According to r2SCAN meta-GGA, tetragonal Al₄As₃P (space group #115) (remark: without LO-TO splitting) has a maximum zone-center phonon frequency (no LO-TO splitting) of 438 1/cm. At the DFT (PBEsol) level, orthorhombic Nb₃Pt₄Ta (space group #42) shows a formation energy of -0.67 eV/atom.